| Crystal | Case | Theory | Remark | Result |
|---|---|---|---|---|
| ferroelectric o-phase (Pca21) Hf$_{0.5}$Zr$_{0.5}$O$_2$ (001) layer between two grounded Mo (110) contacts | 8 cation planes thick, ordered alloy, bcc Mo strained to fit the film, abrupt single-domain model, polarization counted from cubic fluorite, with La in place of all the outermost cations and 1/2 O removed for each outermost cation at its top interface, at the bottom electrode | LDA on r2SCAN+rVV10 geometries | the same calculation in r2SCAN+rVV10 missed its lab check; includes any change in the interface's bonding | ΔΦ$_B$ for electrons (P away from electrode − P toward electrode) 0.14 eV |
| polar o-phase (Pca21) Hf$_{0.5}$Zr$_{0.5}$O$_2$ (001) layer between two grounded W (001) contacts | 8 cation monolayers, no alloy disorder, single-domain state, abrupt contacts to bcc W strained onto the film, P defined relative to centrosymmetric cubic fluorite | LDA on r2SCAN+rVV10 geometries | the same calculation in r2SCAN+rVV10 missed its lab check; the electrode is strained by up to 5.2%; includes any change in the interface's bonding | ΔΦ$_B$ for electrons (P away from electrode − P toward electrode) -0.19 eV |
| a shorted capacitor of tetragonal (P4mm) PbTiO3 (001) between Pt(001) electrodes | 16 cation planes thick, ending in TiO2 below and PbO above, fcc Pt strained to fit the film, abrupt single-domain model, at the top electrode | LDA on r2SCAN+rVV10 geometries | the same calculation in r2SCAN+rVV10 missed its lab check; a band edge is near the Fermi level in r2SCAN+rVV10, so carriers may spill into the film; includes any change in the interface's bonding | ΔΦ$_B$ for electrons (P away from electrode − P toward electrode) 0.25 eV |
| a shorted capacitor of polar (Pca21) Hf0.5Zr0.5O2 (001) between SrO-ended SrVO3(001) electrodes | 8 cation planes thick, ordered alloy, cubic perovskite SrVO3 strained to fit the film, abrupt single-domain model, polarization counted from cubic fluorite | LDA on r2SCAN+rVV10 geometries | the same calculation in r2SCAN+rVV10 missed its lab check; the electrode is strained by up to 6.8%; sensitive to spin; includes any change in the interface's bonding | ΔΦ$_B$ for electrons (P away from electrode − P toward electrode) -0.34 eV |
| Al(111)/wz-Al$_{0.67}$Sc$_{0.33}$N(0001)/Al(111) heterostructure under short-circuit conditions | single-domain ordered-alloy slab with 6 cation planes, minority cations forming zigzag chains, fcc aluminum strained to fit the slab, atomically abrupt interfaces | PBEsol with a finer k-mesh on r2SCAN+rVV10 geometries | the same calculation in r2SCAN+rVV10 missed its lab check; the film is so thin that its interfaces distort its middle; an electrode reconstructed; includes any change in the interface's bonding | ΔΦ$_B$ for electrons (P away from electrode − P toward electrode) -0.18 eV |
| capacitor at V = 0 (film: wurtzite Al$_{0.67}$Sc$_{0.33}$N (0001), both electrodes: VN (111) with N termination) | idealized single-domain stack with sharp interfaces, film of 8 cation planes with minority cations ordered in zigzag chains, its in-plane lattice imposed on VN (NaCl prototype) | PBEsol on r2SCAN+rVV10 geometries | the same calculation in r2SCAN+rVV10 missed its lab check; an electrode reconstructed; sensitive to spin; includes any change in the interface's bonding | ΔΦ$_B$ for electrons (P away from electrode − P toward electrode) 0.04 eV |
| CoAl(110)/Pca2_1-ZrO$_2$(001)/CoAl(110) heterostructure under short-circuit boundary conditions | 8 cation layers thick, CsCl-type CoAl strained to match the film, abrupt interfaces, single domain, polarization referenced to cubic fluorite | PBEsol on r2SCAN+rVV10 geometries | the same calculation in r2SCAN+rVV10 missed its lab check; the electrode is strained by up to 6.5%; sensitive to spin; includes any change in the interface's bonding | ΔΦ$_B$ for electrons (P away from electrode − P toward electrode) -0.71 eV |
| t-BaTiO$_3$(001) (space group P4mm) between Rh-terminated RhAl(001) electrodes in short circuit | ferroelectric thickness 17 cation layers, BaO terminal planes, CsCl-structure RhAl contacts strained to match the film, ideally abrupt interfaces, one domain | r2SCAN+rVV10 | this method missed its lab check; the electrode is strained by up to 5.7%; includes any change in the interface's bonding | ΔΦ$_B$ for electrons (P away from electrode − P toward electrode) -0.04 eV; n-type SBH difference between polarization states (away from minus toward the electrode, scaled to large film thickness) -0.04 eV; effective screening length -0.006 angstrom |
| ferroelectric o-phase (Pca21) Hf$_{0.5}$Zr$_{0.5}$O$_2$ (111) layer between two grounded Ru (0001) contacts | cation-ordered monodomain film of 10 cation layers, hcp Ru electrodes strained to the film lattice, sharp interfaces, P relative to cubic fluorite | LDA on r2SCAN+rVV10 geometries | the same calculation in r2SCAN+rVV10 missed its lab check; includes any change in the interface's bonding | ΔΦ$_B$ for electrons (P away from electrode − P toward electrode) -0.21 eV |
| polar o-phase (Pca21) Hf$_{0.5}$Zr$_{0.5}$O$_2$ (111) layer between two grounded Au (111) contacts | 6 cation layers, ordered cation arrangement, fcc gold pseudomorphic to the film, single ferroelectric domain, abrupt junctions, P relative to centrosymmetric cubic fluorite | PBEsol on r2SCAN+rVV10 geometries | the same calculation in r2SCAN+rVV10 missed its lab check; the electrode is strained by up to 7.2%; an electrode reconstructed; includes any change in the interface's bonding | ΔΦ$_B$ for electrons (P away from electrode − P toward electrode) 0.33 eV |
| ferroelectric o-phase (Pca21) Hf$_{0.5}$Zr$_{0.5}$O$_2$ (001) layer between two grounded Pt (111) contacts | 8 cation layers, ordered cation arrangement, fcc platinum pseudomorphic to the film, single ferroelectric domain, abrupt junctions, P relative to centrosymmetric cubic fluorite | PBEsol on r2SCAN+rVV10 geometries | the same calculation in r2SCAN+rVV10 missed its lab check; the electrode is strained by up to 5.7%; an electrode reconstructed; includes any change in the interface's bonding | ΔΦ$_B$ for electrons (P away from electrode − P toward electrode) -0.12 eV |
| short-circuited Ag/PbTiO$_3$/Ag heterostructure (tetragonal P4mm film, all layers (001)-oriented) | 17 cation planes thick, ending in TiO2, fcc Ag strained to fit the film, abrupt single-domain model | PBEsol with a finer k-mesh on r2SCAN+rVV10 geometries | the same calculation in r2SCAN+rVV10 missed its lab check; the electrode is strained by up to 5.0%; carriers spilled into the film in r2SCAN+rVV10, so barriers and fields reflect a pinned band edge, not the interface; includes any change in the interface's bonding | ΔΦ$_B$ for electrons (P away from electrode − P toward electrode) 1.14 eV |